DFT results

Within PBEsol + Landauer transport, W at the Σ7(321)[-111] symmetric tilt GB in bcc Mo (sitting substitutionally on Mo positions, solute excess counted as 5.38 solute atoms per nm²) (remark: the same calculation in r2SCAN missed its lab check on pure metals' clean boundaries; the solute hardly binds there; the solute's site lies off the boundary plane; may not be converged) is found to have a solute-induced increase in specific grain boundary resistance of 0.033 fΩ m², a resistance–area product (RA) of 0.771 fΩ m², an average probability of electron reflection of 48.7 % and an area-normalised Landauer conductance, G/A of 0.6318 ×10¹⁵ S/m².